DFT results

PBEsol run on SnHgAgCuSe2Te2 in C2, biaxially strained by -0.8% in the (010) plane finished: density of states within about 0.2 eV of the Fermi level = 0.110 states/eV per atom, energy relative to the unstrained cell = 0.514 meV/atom, mean in-plane stress, positive in tension = -0.375 GPa
r2SCAN run on AlGa4N2As3 in R3m, biaxially strained by +0.5% in the (0001) plane finished: density of states within about 0.2 eV of the Fermi level = 0.091 states/eV per atom, energy relative to the unstrained cell = 0.517 meV/atom, mean in-plane stress, positive in tension = 0.911 GPa
rVV10 run on Zn6HfSc2 in P6/mmm finished: density of states within about 0.2 eV of the Fermi level = 0.752 states/eV per atom
PBEsol run on AgO2 in Immm finished: density of states within about 0.2 eV of the Fermi level = 0.969 states/eV per atom, Drude plasma energy (mean over directions) = 3.176 eV, resistivity times mean free path, ρλ (mean over directions) = 11.41 10⁻¹⁶ Ω m²
LDA run on ZnInY4 in P4/mmm finished: density of states within about 0.2 eV of the Fermi level = 1.144 states/eV per atom
r2SCAN run on WTaNb in Imma finished: density of states within about 0.2 eV of the Fermi level = 0.390 states/eV per atom
SCAN+rVV10 run on AgCoMg2 in P4/mmm, at the lattice parameters of Mg2PtAg finished: density of states within about 0.2 eV of the Fermi level = 0.274 states/eV per atom, spin polarisation near the Fermi level = 10.49 %, largest spin moment on one atom = 1.745 μB
HSE03 run on CaLa2Te3 in P-3m1, +1.8% shear strain between [0001] and [1-100] finished: density of states within about 0.2 eV of the Fermi level = 0.356 states/eV per atom, energy relative to the unstrained cell = 1.393 meV/atom, shear stress = 0.746 GPa
LDA run on HfMnIrRh in F-43m finished: density of states within about 0.2 eV of the Fermi level = 0.391 states/eV per atom, mean Fermi velocity = 3.584 10⁵ m/s, spin polarisation near the Fermi level = -37.08 %, largest spin moment on one atom = 3.633 μB
TASK run on Ga4Zn2InMgBa2 in C222 (remark: doubtful) finished: density of states within about 0.2 eV of the Fermi level = 0.355 states/eV per atom
HISS+SOC run on RuTiCN in R-3m finished: density of states within about 0.2 eV of the Fermi level = 0.100 states/eV per atom
LDA run on CuBaGe3 in I4mm finished: density of states within about 0.2 eV of the Fermi level = 0.204 states/eV per atom
MS0 run on Zn2Ge in Fm-3m finished: density of states within about 0.2 eV of the Fermi level = 0.205 states/eV per atom, mean Fermi velocity = 10.90 10⁵ m/s
WC run on Ga3AgLa2 in P3m1, at 1.5 GPa finished: density of states within about 0.2 eV of the Fermi level = 0.323 states/eV per atom
LDA run on Al2GaMgSr in Imm2 finished: density of states within about 0.2 eV of the Fermi level = 0.269 states/eV per atom
SOGGA run on L11 PdPt in R-3m finished: density of states within about 0.2 eV of the Fermi level = 1.855 states/eV per atom, mean Fermi velocity = 3.577 10⁵ m/s, Drude plasma energy (mean over directions) = 7.863 eV, Drude plasma energy (in the basal plane) = 8.037 eV, Drude plasma energy (along c) = 7.502 eV, resistivity times mean free path, ρλ (mean over directions) = 4.072 10⁻¹⁶ Ω m²